First-principles data

r2SCAN+U predicts that CuMgMn3O8 (Cm) has a bulk over shear modulus of 2.40, a longitudinal sound speed of 6.78 km/s, a transverse sound speed of 3.51 km/s, a mean sound speed of 3.93 km/s, a Debye temperature of 530 K and a minimum lattice thermal conductivity of 1.6 W/(m K).

r²SCAN predicts that Nb1 Pd4 Ti5 (P4/mmm, #123) (remark: metallic, and in good metals electrons carry most of the heat) has a bulk over shear modulus of 4.38, a longitudinal sound speed of 4.98 km/s, a transverse sound speed of 2.08 km/s, a mean sound speed of 2.36 km/s, a Debye temperature of 278 K and a minimum lattice thermal conductivity of 0.80 W/(m K).

r²SCAN predicts that As1 Be1 Li1 (P4/nmm, #129) has a bulk over shear modulus of 1.51, a longitudinal sound speed of 5.54 km/s, a transverse sound speed of 3.28 km/s, a mean sound speed of 3.64 km/s, a Debye temperature of 445 K and a minimum lattice thermal conductivity of 1.1 W/(m K).

r²SCAN gives B2 PrHg (remark: metallic, and in good metals electrons carry most of the heat) a bulk over shear modulus of 3.30, a longitudinal sound speed of 2.92 km/s, a transverse sound speed of 1.36 km/s, a mean sound speed of 1.53 km/s, a Debye temperature of 149 K and a minimum lattice thermal conductivity of 0.34 W/(m K).